First-principles data

Q: What does BEEF-vdW give for LaFBrI in R3m?
A: The average volume per atom is 32 Å³ per atom.

Q: What does PBEsol0 give for Cs2MoOF5 in I4mm (-3.6% biaxial strain parallel to (001), zero out-of-plane strain)?
A: The total magnetic moment per atom is 0.1 μ_B/atom.